Simulation summary

SnGe3Se4 (Cmmm) by PET-OMAD-S (machine-learned potential) → volume per atom 22.6 Å3/atom
TaNbO5 (P2/m) by SevenNet-0 (machine-learned potential) → volume per atom 12.8 Å3/atom